Computed values

At the DFT-r2SCAN level, the neutral S vacancy (VS) in rhombohedral TiSn3S6Se2 (space group R-3m, #166) (24-atom cell) shows an avg. 1NN radial relaxation around the defect (+ outward, − inward) of 0.171 Å and a maximum host-atom displacement of 0.527 Å. According to HISS, Co replacing Mg (CoMg) in rhombohedral MgCN2 (space group R-3m, #166) (1 in 16) has a calculated widest band gap in the vicinity of the Fermi level of 5.087 eV, a calculated HOMO-LUMO energy gap ΔEHL of 5.087 eV, a total magnetic moment per cell of 3 μB and a largest atomic spin magnetic moment of 2.715 μB. At the r2SCAN+rVV10 level, N replacing O (NO) (site 2 of 4) in triclinic InCuGa2O4 (space group P-1, #2) (1 in 16) (remark: doubtful: it includes the strain energy of another functional's geometry) shows a ΔE_sub of 3.57 eV. At the r2SCAN+D3(BJ) level, monoclinic YNb2O6 (space group C2/m, #12) shows a density of states within about 0.2 eV of the Fermi energy of 0.449 states/eV per atom.